{"compound": "cubic Tl2ReCl6", "space_group": "Fm-3m", "system": "zinc substituting for thallium, substituted fraction x = 1/8", "method": "r2SCAN+rVV10", "remark": "not the ground state; doubtful: the cell's symmetry or starting geometry may have kept it from a lower structure", "substitution energy [eV]": 2.67}
{"compound": "hexagonal Ti2AlN", "space_group": "P6_3/mmc", "system": "sodium substituting for titanium, substituted fraction x = 1/16", "method": "HSE06", "remark": "doubtful: it includes the strain energy of another functional's geometry", "substitution energy [eV]": 3.53}
{"compound": "rhombohedral Ba3W2O9", "space_group": "R-3c", "system": "tellurium substituting for tungsten, substituted fraction x = 1/4", "method": "r2SCAN+rVV10", "substitution energy [eV]": 5.09}
{"compound": "ZrPd3Ge2", "space_group": "Pmc21", "system": "Hf substituting for Zr, 1 in 4", "method": "r2SCAN", "substitution energy [eV]": 0.25}